First-principles data

MgZn4S4Te (R3m, No. 160); r²SCAN; E_form -0.99 eV atom⁻¹